Computed values

PET-MAD-S 1.6 (machine-learned potential) gives monoclinic ScInAl2N4 (space group Pm) a minimum optical phonon frequency ω_min at the Γ point (imaginary modes negative) of 124.9 cm-1.